{"compound": "B2NP", "space_group": "P3m1, #156", "system": "+1% biaxial strain in the (11-20) plane", "method": "DFT-PBE", "lattice constant a [Å]": 2.916, "lattice constant c [Å]": 4.920, "density [g/cm³]": 3.072, "mean distance to the nearest neighbour [Å]": 1.706, "shortest distance from P to its first shell of neighbours [Å]": 1.858, "longest distance from P to its first shell of neighbours [Å]": 2.001}
{"compound": "ZrTiSi4", "space_group": "F222, #22", "system": "+0.8% uniaxial strain along [010]", "method": "PET-OMat-S (machine-learned potential)", "energy relative to the unstrained cell [meV/atom]": 0.590, "uniaxial stress, positive in tension [GPa]": 1.576}
{"compound": "indium arsenide (InAs)", "system": "-3% biaxial strain in the (001) plane", "method": "DFT-PBEsol", "density [g/cm³]": 5.736, "mean distance to the nearest neighbour [Å]": 2.615, "shortest distance from As to its first shell of neighbours [Å]": 2.615, "longest distance from As to its first shell of neighbours [Å]": 2.615, "strain normal to the (001) plane [%]": 3.300, "experimental value": "unstrained InAs (F-43m): density 5.672 g/cm³ (single crystal, 293 K)"}
{"compound": "rubidium chloride (RbCl)", "space_group": "Pm-3m, #221", "system": "-2.4% biaxial strain in the (110) plane", "method": "rSCAN", "calculated smallest direct gap [eV]": 5.933, "experimental value": "unstrained RbCl (Fm-3m): band gap 8.3 eV"}
{"compound": "VRuSi", "space_group": "P31m, #157", "system": "on the lattice of WRuSi", "method": "DFT (LDA)", "spin polarisation near the Fermi level [%]": 21.63, "largest spin moment on one atom [μB]": 0.305}
{"compound": "InBPSb", "space_group": "P3m1, #156", "method": "DFT-PBE", "density [g/cm³]": 5.190, "mean distance to the nearest neighbour [Å]": 2.218, "lattice constant a [Å]": 3.926, "lattice constant c [Å]": 6.672, "mean distance from the B site to its 4 nearest neighbours [Å]": 2.290}
{"compound": "Sn3STe2", "space_group": "P-3m1, #164", "system": "+1% uniaxial strain along [0001]", "method": "DFT-PBEsol", "mean transverse strain [%]": -0.317}
{"compound": "Pb2HfTiO6", "space_group": "Pmm2, #25", "system": "+1.6% biaxial strain in the (001) plane", "method": "MACE-MPA-0 (machine-learned potential)", "volume [Å³ per atom]": 14.1}
{"compound": "Pd4Au3Ag2Sn3", "space_group": "P-3m1", "system": "+2.4% biaxial strain in the (11-20) plane", "method": "DFT (r2SCAN)", "volume [Å³ per atom]": 18.0}
{"compound": "distrontium rhodate (Sr2RhO4)", "space_group": "I4/mmm, #139", "method": "CHGNet 0.3.0 (machine-learned potential)", "volume [Å³ per atom]": 14.2}
{"compound": "GeZnSSe", "space_group": "P-6m2, #187", "method": "DFT (r2SCAN)", "calculated band gap [eV]": 0.78}
{"compound": "aluminum selenide (Al2Se3)", "space_group": "P6_1, #169", "method": "DFT (r2SCAN)", "remark": "doubtful: it includes the strain energy of another functional's geometry", "formation energy [eV per atom]": -0.99, "experimental value": "Al2Se3 (phase not stated): formation enthalpy -129 kcal/mol (298 K)"}